First-principles data

Within r2SCAN+rVV10, HfCl₄ on the (101) surface of α-cristobalite SiO₂ carrying 4.9 F atoms per nm² (not dissociated, surface concentration 0.61E14 cm-2) is found to have a deformation energy of the surface of 0.04 eV, an adsorbate strain energy (distortion/interaction analysis) of 0.13 eV, an interaction energy of adsorbate and substrate frozen in their adsorbed geometries of -0.62 eV, an E_ads,nl (nonlocal dispersion part of the adsorption energy) of -0.28 eV, a ΔE_ZPE on adsorption of 0.01 eV and a top harmonic vibrational wavenumber of the adsorbate of 393 cm-1.